First-principles data

We ran DFT-PBE on Hf₂ZrCN₂(101̄0) (P3̄m1, #164) (11.3 Å film) and found that its density of states N(E) averaged over approximately E_F ± 0.2 eV is 0.279 states/eV per atom. We ran WC on B2 NiAl(110) (4.1 Å film) and found that its density of states N(E) averaged over approximately E_F ± 0.2 eV is 0.740 states/eV per atom. We ran DFT-PBEsol on WC-type WN(112̄0) (7.1 Å film) and found that its density of states N(E) averaged over approximately E_F ± 0.2 eV is 0.625 states/eV per atom. When LaIrP(110) (I4₁md, #109) (4.4 Å film) is calculated with r²SCAN+D3(BJ)-ATM, the density of states N(E) averaged over approximately E_F ± 0.2 eV is 0.580 states/eV per atom. We ran vdW-DF on TiTaGe₂Si₂(100) (C2, #5) (8.5 Å film) and found that its density of states N(E) averaged over approximately E_F ± 0.2 eV is 0.611 states/eV per atom. When Ge2SiC (R3m) is calculated with DFT-PBE, the density of states N(E) averaged over approximately E_F ± 0.2 eV is 0.139 states/eV per atom. We ran DFT-PBEsol on WHfO₄(010) (Pmmm, #47) (10.3 Å film) and found that its density of states N(E) averaged over approximately E_F ± 0.2 eV is 0.351 states/eV per atom. We ran DFT-PBEsol on AlSb(100) (I4̄m2, #119) (16.3 Å film) and found that its density of states N(E) averaged over approximately E_F ± 0.2 eV is 0.390 states/eV per atom. We ran AM05 on bcc Fe(001) (Im3̄m, #229) (7.0 Å film) and found that its density of states N(E) averaged over approximately E_F ± 0.2 eV is 1.190 states/eV per atom, its spin polarisation in the vicinity of the Fermi level is -33.94 % and its max. atomic spin moment m_s is 3.072 Bohr magnetons. We ran DFT-PBEsol on hcp Zn (P63/mmc) and found that its density of states N(E) averaged over approximately E_F ± 0.2 eV is 0.193 states/eV per atom and its Fermi velocity averaged over the Fermi surface is 14.72 10⁵ m/s. When LaCoAl₄(001) (Pmma, #51) (13.8 Å film) is calculated with DFT-PBEsol, the density of states N(E) averaged over approximately E_F ± 0.2 eV is 0.445 states/eV per atom. We ran DFT-PBEsol on Ta₂WMo₂(010) (Fmmm, #69) (4.6 Å film) and found that its density of states N(E) averaged over approximately E_F ± 0.2 eV is 1.235 states/eV per atom.